Task: estimate the r²SCAN result for tetragonal TaNi₇P₂ in I4/mmm.
Answer: modulus of rigidity (G) 68 GPa and Young's modulus (Y) 183 GPa

Q: What does r2SCAN+rVV10 give for monoclinic Ag₂CdSnTeSe₃ in Cm?
A: The modulus of rigidity (G) is 12 GPa and the Young's modulus (Y) is 33 GPa.

Task: estimate the r2SCAN+rVV10 result for Ag2MgSnS4 in I-42m.
Answer: modulus of rigidity (G) 14 GPa and Young's modulus (Y) 38 GPa

Task: estimate the r²SCAN result for monoclinic AuGa in P2₁/m.
Answer: modulus of rigidity (G) 31 GPa and Young's modulus (Y) 85 GPa

Task: estimate the r²SCAN result for tetragonal KNaSmNbO₅ in P4/nmm.
Answer: modulus of rigidity (G) 42 GPa and Young's modulus (Y) 108 GPa

Q: What does r²SCAN give for hexagonal YRu₃B₂ in P6/mmm?
A: The modulus of rigidity (G) is 111 GPa and the Young's modulus (Y) is 289 GPa.

Q: What does r²SCAN give for orthorhombic BiSc₃Te₂ in Immm?
A: The modulus of rigidity (G) is 35 GPa and the Young's modulus (Y) is 90 GPa.

Q: What does r²SCAN give for CdInPSe in R3m?
A: The modulus of rigidity (G) is 24 GPa and the Young's modulus (Y) is 64 GPa.

Q: What does r²SCAN give for PdZn3 in Pm-3m?
A: The modulus of rigidity (G) is 38 GPa and the Young's modulus (Y) is 105 GPa.

Q: What does r²SCAN give for monoclinic La₂TaN₃ in C2/c?
A: The modulus of rigidity (G) is 67 GPa and the Young's modulus (Y) is 174 GPa.

Task: estimate the r2SCAN+rVV10 result for orthorhombic Ag₃AsS₄ in Pmn2₁.
Answer: modulus of rigidity (G) 13 GPa and Young's modulus (Y) 37 GPa

Task: estimate the r2SCAN+rVV10 result for tetragonal Ba₂InO₄ in I4/mmm.
Answer: modulus of rigidity (G) 46 GPa and Young's modulus (Y) 119 GPa

Q: What does r²SCAN give for InGaO₃ II?
A: The modulus of rigidity (G) is 83 GPa and the Young's modulus (Y) is 219 GPa.

Task: estimate the r²SCAN result for orthorhombic Ta₂Nb₃B₆ in Cmmm.
Answer: modulus of rigidity (G) 221 GPa and Young's modulus (Y) 530 GPa

Task: estimate the GGA-PBEsol result for tetragonal MnCoAl₂ in I4/mmm.
Answer: modulus of rigidity (G) 86 GPa and Young's modulus (Y) 217 GPa

Task: estimate the r²SCAN result for Zr6Co23 in Fm-3m.
Answer: modulus of rigidity (G) 88 GPa and Young's modulus (Y) 226 GPa